DFT results

- HfN8Nb5Ta2 in #1, neutral vacancy on the N sublattice (V(N)) (site 2 of 8), pure-element reservoirs, 32-atom supercell: SevenNet-l3i5 (machine-learned potential) defect formation energy 2.05 eV